| compound | system | lab value | theory | IP [eV] |
|---|---|---|---|---|
| WZ GaAs | (11-20) face, film 10.0 angstroms in thickness | GaAs (F-43m): ionisation energy = 5.5 eV (photoemission threshold) | HSE06 | 5.51 |